Simulation summary

1. Ru2MoNi in P2/m: WC E_f 0.2 eV atom⁻¹
2. NiCoC₂O₆ in R-3: DFT (PBE) E_f -1.1 eV atom⁻¹